First-principles data

Formula, Space group, System, measured, Method, Remark, Result
TaWMoN3, Pmn2_1, "neutral Va_N defect (next to 2 Mo, 3 Ta and 1 W), cell size N_atoms = 24", -, WC, -, N(E) within ~0.4 eV of E_F 0.399 states/eV per atom
diantimony trisulfide (Sb2S3), C2/m, "two-dimensional structure, 2 ML", "bulk Sb2S3 (antimonite, Pnma): band gap 1.7 eV", PBE+D3(BJ), -, calculated E_gap 1.1 eV
HgSe, I-4m2, "neutral Hg vacancy, under -0.75% of biaxial strain in the (001) plane, 32-atom cell, Se-rich", -, r²SCAN, doubtful: it includes the strain energy of another functional's geometry, ΔE_f 1.3 eV
zinc-blende SiGe, -, "(110) surface, slab thickness 15.9 Å, H-passivated", -, PBE, -, electron affinity χ 3.6 eV
CoNiAl2, P4/mmm, "(110) surface, 8.2 Å film", -, WC, doubtful, E_vac − E_F 4.9 eV
B1 rubidium chloride, -, "(001) surface, thickness t = 16.3 Å", -, PBE+D3, -, valence band maximum below the vacuum level 6.0 eV
Bi3SbTe6, -, two-dimensional structure, -, PBE, -, valence band maximum below the vacuum level 5.3 eV
MgZn2S3, P3m1, "Te substituting for S (site 5 of 6), 1 in 24", -, PBE+D3(BJ), doubtful: it includes the strain energy of another functional's geometry, energy of substitution 2.0 eV
Ti2SiGeO8, Immm, -, -, r²SCAN+D3(BJ)-ATM, -, harmonic average of the effective mass of holes over crystal directions 1.681 m0
WMoN2, Imm2, "(100) surface, 4.3 Å film", -, PBE, -, mean NN distance 2.090 Å; separation of the film's two opposite outermost atomic planes 2.714 Å; shortest interatomic contact 2.052 Å
CsCl-type AlRh, -, "Zn_Al defect, 1 out of 16", -, rVV10, doubtful, N(E) within ~0.4 eV of E_F 0.258 states/eV per atom
MoSTe, P-3m1, "neutral Te vacancy, under -0.8% of biaxial strain in the (0001) plane (on the ordered crystal's own axes), 24-atom cell", -, B3LYP, doubtful, total spin magnetic moment of the cell 0.500 μ_B; largest atomic spin magnetic moment 0.191 μ_B